Computed values

monoclinic ZrO2 (space group P21/c), Ti on Zr's site, charge +1, spin 1/2, about C1 symmetry, nucleus: Zr with 7 O at 2.04 to 2.26 Å, 2.26 Å from the atom with the most spin by DD-PBE0 on HSE06 geometries (remark: a lower, rearranged state exists) → spin-up minus spin-down electron count in the atom's Voronoi cell -0.011 electrons
interstitial O in amorphous In2O3, at a site where it rests at charge 0 as a peroxide ion, with O bonded to In at 2.20 Å, In at 2.49 Å, In at 2.58 Å, In at 2.65 Å, and O bonded to In at 2.21 Å, In at 2.27 Å, In at 2.31 Å by DD-PBE0 (remark: a learned potential made the glass; not checked against measurements, and a related check on crystals missed; one site in one model) → E_CBM - E(0/2−) 0.31 eV, E(0/2−) - E_VBM 2.22 eV
amorphous In-Ga oxide (In:Ga = 1:1), O atom (neighbours Ga at 1.86 Å (which has 3 O), In at 2.20 Å (6 O), In at 2.21 Å (6 O), In at 2.40 Å (6 O); 3.1 Å from the defect) at an O vacancy (charge +1; the missing O was bonded to 1 In and 2 Ga; nearest metals Ga at 1.7 Å, In at 1.9 Å, Ga at 2.6 Å, Ga at 3.3 Å and In at 3.4 Å) by HSE06 on r2SCAN geometries (remark: not checked against measurements; a learned potential made the glass; this form is never the stable one in HSE06) → one-third of the trace of the ¹⁷O hyperfine tensor -22.8 MHz, principal value of A(¹⁷O) with the smallest magnitude -15.9 MHz, principal ¹⁷O HFCC (middle in magnitude) -16.1 MHz, principal ¹⁷O HFCC (largest in magnitude) -36.5 MHz
gas-phase dissociative ionization e⁻ + SbH2(OEt) → SbH2 + OEt⁺ (rearranged) + 2 e⁻ by B2GP-PLYP-D3(BJ)//ωB97X-D3(BJ) (remark: not checked against measurements) → Eth (thermochemical, 0 K) 9.04 eV
reaction Mo((CH3)3CNH)((CH3)3CN)(NH2)* + H* → Mo((CH3)3CN)(NH2)* + (CH3)3CNH2* on Mo/N-terminated β-Mo2N(001) by harmonic transition-state theory on r2SCAN+rVV10//rev-vdW-DF2 (remark: the same calculation in rev-vdW-DF2 missed its lab check on barriers; the program warned about an electronic state; the saddle is only one stage's, and another may be higher; DFT didn't follow the whole path) → log10 k_fwd (s⁻¹ per site, unit coverages) at 200 °C -10.4, log10 k_fwd (s⁻¹ per site, unit coverages) at 300 °C -6.2, log10 k_fwd (s⁻¹ per site, unit coverages) at 400 °C -3.2, log10(k_rev/s⁻¹) at 300 °C, per site at unit coverages -4.3
cyclo[CH2CH2CH2CH2CHCH] adsorbed on Si-terminated TiSi(210) (axes b < c < a) by r2SCAN+rVV10//rev-vdW-DF2 (remark: the same calculation in rev-vdW-DF2 missed its lab check) → adsorbate binding energy (negative = attractive) -0.87 eV, E_f (vs. CH4(g), H2(g)) 5.04 eV
HF* on Al/Ir-terminated IrAl(110) by rev-vdW-DF2 (remark: this method missed its lab check on binding energies) → harmonic Gibbs free energy of adsorption at 10 Pa and 200 °C 0.71 eV, harmonic Gibbs free energy of adsorption at 10 Pa and 300 °C 0.92 eV, harmonic Gibbs free energy of adsorption at 10 Pa and 400 °C 1.12 eV
free-standing HfO2 slab (parent phase: non-polar orthorhombic Pbcn, orientation: (110), cation layers: 2), indices defined for lattice constants 4.9, 5.7, 5.2 Å, nothing adsorbed by LDA on r2SCAN+rVV10 geometries (remark: not checked against measurements) → surface energy γ (mean of both faces) 1.5 J m⁻², ΔE vs. bulk monoclinic (P21/c) 1121.2 meV per cation, relative energy of the parent bulk polymorph, referenced to bulk monoclinic P21/c 184.9 meV per cation, abs(E_vac(top face) − E_vac(bottom face)) 0.00 eV
reaction Ir(CH3C(O)CHC(CH2)O)(acac)2* → Ir(acac)2* + CH3C(O)CHC(CH2)O* on Si-terminated IrSi(011) (axes b < a < c), acac: acetylacetonate by rev-vdW-DF2 (remark: the barrier may be too low, as DFT didn't follow the whole path; DFT didn't follow the whole path) → length of the breaking Ir-O bond in the transition state 2.62 Å, abs(ν_imag) at the TS, rigid slab 74 cm⁻¹, net charge on the adsorbate at the saddle point (Bader partitioning) -3.06 e, change in forward activation energy on including zero-point energy -0.03 eV
a-In-Ga-Zn-O (In:Ga:Zn = 2:3:1) containing an O_i defect, where the defect of charge 0 is a peroxide species, first O coordinated to In at 2.13 and 2.19 Å, second to Ga at 2.00 Å and Zn at 2.01 Å by DFT (r2SCAN) (remark: a learned potential made the glass; not checked against measurements, and a related check on crystals missed; one site in one model) → E(0/2−) - E_VBM 0.84 eV
Mn at the Σ7 (0001) twist grain boundary in hcp Ru, one solute atom per 1.33 nm² by RPBE (remark: the same calculation in r2SCAN missed its lab check) → minimum segregation energy over all sites, relative to a substitutional site in bulk Ru (negative if bound) -0.20 eV
β-Si3N4(0001) terminated with 6.0 NH2 and 6.0 NH groups per nm², reaction N-H* + Ta(NMe2)5 → N-Ta(NMe2)4* + HNMe2 (first ligand exchange), 1.50 nm² surface cell by ωB97M-V//r2SCAN+rVV10 (remark: not checked against measurements) → adsorption energy before reaction (negative if bound) -0.80 eV, reaction energy ΔE, separated reactants → separated products -0.32 eV, reaction energy ΔE, separated reactants → adsorbed products (before desorption) 0.16 eV